Computed values

substitutional Al at a site 5.2 Å below the Mo(111) surface by rev-vdW-DF2 -> vertical offset of Al above the highest atoms of the clean substrate -5.14 Å, Al displacement from the ideal lattice site 0.05 Å, closest aluminum–molybdenum contact distance 2.69 Å, QTAIM charge of Al 0.95 e, largest shift in a host atom's position 0.04 Å
diamond cubic Si (Fd-3m), Sb(Si)–O(i) pair, q = +1, point group C1, approximately Cs by RPBE at r²SCAN's lattice -> average O–Si bond length (2 bonds of the defect O, 64-site supercell, single k-point) 1.632 Å
SiC (F-43m), substitutional P on the Si site at a perfect screw dislocation, Burgers vector 1/2⟨110⟩, line along ⟨110⟩, core structure: glide set, reconstructed with a double period, one defect per 12.3 Å of line by r²SCAN (remark: this method missed its lab check in Si) -> dislocation binding energy for a Fermi level 0.28 eV above the valence band maximum, positive if attractive 0.54 eV, dislocation binding energy for a Fermi level 1.72 eV above the valence band maximum, positive if attractive 0.54 eV
atomic O adsorbed on amorphous SiO2 with 4.1 Si-CH3 per nm², coverage 0.69 per nm², reacted: CH3O (with CH3 from the surface, on Si) by RPBE-D3//r²SCAN+rVV10 (remark: not checked against measurements; one small patch, and a learned potential made the glass; other products may be lower) -> energy of reactive adsorption from the gas phase, negative for exothermic adsorption -5.20 eV
Mg-Ta co-doped wurtzite AlN with 16.7% Mg and 8.33% Ta on the cation sites, film orientation (0001), +2% biaxial strain, Al36Mg8Ta4N48 simulation cell, one quasi-random structure by r²SCAN+rVV10 (remark: this method missed its lab check) -> kt^2 20.4 %
surface decomposition of SiH2Br2* to SiH2Br* + Br* on the Si termination of tetragonal-phase WSi2(112) by optB88-vdW//rev-vdW-DF2 (remark: not checked against measurements) -> reaction energy with each species adsorbed separately -1.35 eV
gas-phase ion-pair formation e⁻ + RuCp(SiH3)(CO)2 → RuCp(CO)2⁺ + SiH3⁻ + e⁻ by r²SCAN-D4//ωB97X-D3(BJ) (remark: not checked against measurements) -> Eth (thermochemical, 0 K) 8.74 eV
*SiH4 → *SiH3 + *H on TaSi2(10-12) (Si-terminated) by r²SCAN+rVV10//rev-vdW-DF2 (remark: the same calculation in rev-vdW-DF2 missed its lab check) -> Ea from the adsorbed reactant 0.06 eV, ETS relative to the gas-phase reactant -0.85 eV
Rh deposition on the (211) face of Rh via thermal ALD half-cycles of Rh(acac)3 and NH3, doses: 10 Pa for 2 s then 100 Pa for 10 s, with 5 s purges, acac: acetylacetonate by a mean-field microkinetic model on rev-vdW-DF2 (worse than guessing on published processes) (remark: this model missed its lab check; every site acts as a step edge in the model; the model has no sink for the precursor's carbon, so any that stays limits growth; saturation is unsure, as dense layers rebuild the surface; no growth of Rh, with solid C favoured; that may be false, as this functional puts deposition too far uphill) -> net growth per cycle of rhodium at a deposition temperature of 100 °C 0.00 atoms/nm², net growth per cycle of rhodium at a deposition temperature of 200 °C 0.00 atoms/nm²
gaseous tBuCl, name: tert-butyl chloride by ωB97M-V//ωB97X-D3(BJ) (remark: the ion is at best metastable) -> energy of the relaxed cation relative to the cation at the neutral geometry -0.27 eV
the gas-phase reaction Te(OiPr)2 → Te(OH)(OiPr) + propene by ωB97M(2)//PBE0-D3(BJ) (remark: not checked against measurements) -> ΔH(298 K) of reaction 73.7 kJ/mol
a Si dangling bond (backed by three Si) near the interface of HfO2/nitrided SiO2 on Si(001), 0.5 Å into the Si from interface 4, the lower (001) face of Si against SiO2 by HISS (remark: one site in one model; shallow levels aren't counted) -> stable charge state at the Si VBM 1 e, stable defect charge at the n-type limit of the Si gap (EF = E_CBM) -1 e